crystal	case	functional	remark	infrared intensity (per cell, field normal to the surface) [km/mol]
clean Si(001)-(2×1) surface	band of the scissor of AsH2 bonded to Si (one mode per cell) at the reacting site after the step AsH3(g) → AsH2* + H* (at the two atoms of one dimer (bare Si and bare Si)), 2.4 nm² supercell	r2SCAN+rVV10	not checked against measurements; this method's intensities are noisy on Si and Ge, and weak ones by twofold or more; the product may have lower forms	0.3